Calculated properties

[optB88-vdW//r2SCAN+rVV10] amorphous SiO2 with 4.1 OH per nm², reaction MoF6 → MoF5* + F* at a full inhibitor layer of (dimethylamino)trimethylsilane (bound by SiMe3(NMe2) + H* → SiC3H9* + C2H7N; 2.8 per nm²), 1.45 nm² cell (remark: not checked against measurements; from a constrained structure, not a true saddle; includes a rearrangement of the surface; one patch of a glass that a learned potential made; the slab has a lower form): E_TS relative to the separated reactants = 0.63 eV, activation energy E_a referenced to the adsorbed state = 1.07 eV